Calculated properties

[rev-vdW-DF2] α-cristobalite SiO2(101) surface with 4.9 single silanol groups per nm², band of the Hf-Cl stretch of Cl bonded to Hf (one mode per cell) at the reacting site after the step O-HfCl3* + H → O-HfCl2* + HCl (earlier: HfCl4 binds at O-H and loses Cl as HCl), 1.6 nm² cell (remark: the product may have lower forms): mean length of the stretching bonds = 2.403 Å